Computed values

DFT (r2SCAN) run on Ba2Sc2(B2O5)(BO3)2 in #15 finished: heat of formation = -3.16 eV per atom
DFT (r2SCAN) run on Li2MgCl4 in Fd-3m finished: heat of formation = -2.08 eV per atom
hybrid DFT (HSE06) run on GdBi17Te17Se18S in #1 finished: theoretical bandgap = 0.35 eV
r2SCAN+rVV10 run on La3AlO in #221 finished: elastic shear modulus = 42 GPa, elastic modulus = 106 GPa
r2SCAN+rVV10 run on Mg2ZnCrN4 in #121 finished: heat of formation = -0.68 eV per atom
DFT (r2SCAN) run on La2WN4 in #41 finished: elastic shear modulus = 82 GPa, elastic modulus = 211 GPa
hybrid DFT (HSE06) run on LaHfTaO6 in #33 finished: total magnetic moment per atom = 0.00 μB/atom
DFT (r2SCAN) run on ScAl2BO6 in #62 finished: heat of formation = -3.26 eV per atom